With HSE06 hybrid DFT, we obtain for the Cu 2p3/2 core level of delafossite CuAlO2 (R-3m) a core-electron binding energy (CEBE) measured from the VB top of 929.56 eV.